First-principles data

r2SCAN+U run on manganese oxide (Mn7O12) (Im-3) finished: mean Bader charge (Mn) = 1.93 e, mean Bader charge (O) = -1.13 e